r2SCAN with HSE06 band edges run on Ba3ZnON2 (P4/mmm, #123), point defect Pm_{Ba}, 2h site at (0.5, 0.5, 0.28), under the most favorable growth conditions for the defect (remark: further charges may be stable) finished: energy of defect formation with the Fermi level at the gap centre = 0.25 eV